According to r2SCAN+rVV10, K2AsBr5 (I4mm) has a mean Bader charge (K) of 0.87 e, a mean Bader charge (As) of 1.02 e and a mean Bader charge (Br) of -0.55 e. According to r2SCAN+U, the radium yttrium nickel oxide RaY2NiO5 (Immm) has a mean Bader charge (Ra) of 1.57 e, a mean Bader charge (Y) of 2.18 e, a mean Bader charge (Ni) of 1.24 e and a mean Bader charge (O) of -1.44 e. At the r2SCAN+rVV10 level, Cs4YI7 (C2/m) shows a mean Bader charge (Cs) of 0.83 e, a mean Bader charge (Y) of 1.97 e and a mean Bader charge (I) of -0.76 e. At the r2SCAN+rVV10 level, Tl<sub>4</sub>TiS<sub>4</sub> (No. 14) shows a mean Bader charge (Tl) of 0.58 e, a mean Bader charge (Ti) of 1.77 e and a mean Bader charge (S) of -1.02 e. At the r2SCAN+U level, Sr<sub>2</sub>FeF<sub>7</sub> (No. 14) shows a mean Bader charge (Sr) of 1.74 e, a mean Bader charge (Fe) of 2.14 e and a mean Bader charge (F) of -0.80 e. According to r2SCAN, PuGa<sub>6</sub> (No. 125) has a mean Bader charge (Pu) of 1.20 e and a mean Bader charge (Ga) of -0.20 e. According to r2SCAN, Mo<sub>2</sub>RhPt (No. 25) has a mean Bader charge (Mo) of 0.76 e, a mean Bader charge (Rh) of -0.59 e and a mean Bader charge (Pt) of -0.94 e. According to r2SCAN, Cr<sub>3</sub>Rh<sub>2</sub>Ir<sub>3</sub> (No. 71) has a mean Bader charge (Cr) of 0.97 e, a mean Bader charge (Rh) of -0.26 e and a mean Bader charge (Ir) of -0.80 e. At the r2SCAN level, Pd<sub>12</sub>Au<sub>6</sub>Sb (No. 148) shows a mean Bader charge (Pd) of -0.01 e, a mean Bader charge (Au) of -0.11 e and a mean Bader charge (Sb) of 0.74 e. At the r2SCAN level, La4PdO7 (C2/m) shows a mean Bader charge (La) of 2.10 e, a mean Bader charge (Pd) of 0.77 e and a mean Bader charge (O) of -1.31 e. According to r2SCAN, HfNiC (No. 189) has a mean Bader charge (Hf) of 1.81 e, a mean Bader charge (Ni) of -0.17 e and a mean Bader charge (C) of -1.64 e. At the r2SCAN level, Pd7CuAu4 (P-1) shows a mean Bader charge (Pd) of 0.02 e, a mean Bader charge (Cu) of 0.34 e and a mean Bader charge (Au) of -0.12 e.